Calculated properties

| Crystal | Space group | Theory | Result |
|---|---|---|---|
| orthorhombic SnZnBaSb2 | Cmc2_1 | HSE06 | theoretical band gap with SOC 0.00 eV |
| hexagonal AlZnMn4C2 | P-6m2 | r2SCAN | Mn–C nearest-neighbor distance 1.97 Å; Mn–Al nearest-neighbor distance 2.68 Å; Mn–Zn nearest-neighbor distance 2.69 Å |
| monoclinic trichlorobiphenyl | Cc | r2SCAN+rVV10 | Bader partial charge averaged over C sites 0.02 e; Bader partial charge averaged over H sites 0.07 e; Bader partial charge averaged over Cl sites -0.24 e |
| tetragonal AlInAu | P4/nmm | r2SCAN | bandwidth of hyperbolic dispersion 0.00 eV; average interband ε₂ between 800 and 2500 nm 20 |
| monoclinic RhPdSr2O6 | C2/m | r2SCAN | formation energy -1.66 eV/atom |
| triclinic Pu3RhK2O12 | P1 | r2SCAN+U | theoretical band-gap energy 0.51 eV |
| monoclinic NpU2Tl3S6 | C2/m | r2SCAN+rVV10 | VB1–VB2 splitting in the spin channel of the VBM 0.05 eV |
| monoclinic ZnOsTh2 | P2_1/m | r2SCAN | imaginary part of the dielectric constant due to interband transitions at 0.5 eV 97; imaginary part of the dielectric constant due to interband transitions at 0.75 eV 72; imaginary part of the dielectric constant due to interband transitions at 1 eV 49; imaginary part of the dielectric constant due to interband transitions at 1.25 eV 35; imaginary part of the dielectric constant due to interband transitions at 1.5 eV 28; imaginary part of the dielectric constant due to interband transitions at 2 eV 20 |
| orthorhombic ZnNi3La3 | Cmcm | r2SCAN | imaginary part of the dielectric constant due to interband transitions at 3 eV 14; imaginary part of the dielectric constant due to interband transitions at 5 eV 4.9 |
| monoclinic Au2PdBa4 | C2/m | r2SCAN | Ba 5p orbital occupancy per atom 6.0; normalized first moment of the occupied Ba 5p projected density of states about E_F -14.31 eV; Pd 4d orbital occupancy per atom 9.7; normalized first moment of the occupied Pd 4d projected density of states about E_F -2.66 eV; Au 5d orbital occupancy per atom 9.9; normalized first moment of the occupied Au 5d projected density of states about E_F -4.74 eV |
| monoclinic Cr5InSe8 | Cm | r2SCAN | electron DOS mass m_de 1.5 m₀; effective DOS N_c (T = 300 K) 4.5e+19 per cm³; energy separation to the next conduction band of the same spin 0.04 eV; ΔE from CBM to opposite-spin CBM 0.69 eV; hole effective mass m_p* 1.5 m₀; density of states effective mass of holes 2.0 m₀ |
| monoclinic vanadium dioxide | P2_1/c | r2SCAN+U | m_h* (19° from c) 2.1 m₀; m*_h,b 2.6 m₀; hole effective mass m_h* at 19° from the (100) normal 2.8 m₀ |
| Sr3Ta5O15 | P4/mbm | r2SCAN | N(E_F) with SOC 0.11 per eV per atom |
| rhombohedral SnIn15O24 | R-3 | r2SCAN | elastic constant C15 0.7 GPa |
| monoclinic AgGeF5 | C2/c | r2SCAN shifted to the HSE06 gap | static refractive index n(0) 1.50; high-frequency dielectric constant 2.24; 589 nm refractive index 1.51; long-wavelength birefringence 0.020; birefringence Δn at 589 nm 0.023; reciprocal dispersive power 60 |
| triclinic Ag2GeAsSe4 | P1 | r2SCAN | As–Se nearest-neighbor distance 2.45 Å; Ge–Se nearest-neighbor distance 2.49 Å; Ag–Se nearest-neighbor distance 2.62 Å |
| tetragonal Bi2Eu2KRb | P4mm | r2SCAN+rVV10 | electron band mass 0.75 m₀ |
| rhombohedral PaBi3Tl3Se8 | R-3m | r2SCAN+rVV10 shifted to the HSE06 gap | theoretical onset energy in excess of the band gap E_g 0.00 eV; threshold energy for direct absorption of 10 per micrometer 2.51 eV; direct optical absorption coefficient α at λ = 589 nm 1.5 per μm; theoretical maximum power conversion efficiency of a 0.5 μm thick solar cell from direct absorption 28.5 % |
| monoclinic Al3Ga2La | C2/m | r2SCAN | imaginary part of the dielectric constant due to interband transitions at 0.5 eV 82; imaginary part of the dielectric constant due to interband transitions at 0.75 eV 70; imaginary part of the dielectric constant due to interband transitions at 1 eV 53; imaginary part of the dielectric constant due to interband transitions at 1.25 eV 46; imaginary part of the dielectric constant due to interband transitions at 1.5 eV 38; imaginary part of the dielectric constant due to interband transitions at 2 eV 28 |
| LaMg5Cu2 | Immm | r2SCAN | density of states at the Fermi level 0.56 per eV per atom |
| rhombohedral Al2Th2Se | R-3m | r2SCAN+rVV10 | plasma frequency ω_p 3.53 eV; Fermi velocity v_F (rms) 5.48 ×10⁵ m/s; electrical resistivity times electron MFP 22.8 ×10⁻¹⁶ Ω m²; min. plasma freq. 2.98 eV; largest principal value of ω_p 3.77 eV; electrical resistivity times electron mean free path (ρ·λ) for transport along the best axis 20.4 ×10⁻¹⁶ Ω m² |
| cubic ReTbBa2O6 | Fm-3m | r2SCAN | average volume of barium atoms by Bader partitioning 22.8 Å3; average volume of terbium atoms by Bader partitioning 13.2 Å3; average volume of rhenium atoms by Bader partitioning 10.0 Å3; average volume of oxygen atoms by Bader partitioning 13.3 Å3 |
| SrSnTeSe | Pmm2 | r2SCAN+rVV10 | hull distance 112 meV atom⁻¹; energy of cohesion 3.88 eV/atom; mass density 5.19 g/cc; DFT+SOC formation energy -1.215 eV/atom |
| monoclinic LiSO3Br | C2/m | r2SCAN+rVV10 | Bader partial charge averaged over Li sites 0.92 e; Bader partial charge averaged over S sites 3.45 e; Bader partial charge averaged over Br sites -0.12 e; Bader partial charge averaged over O sites -1.42 e |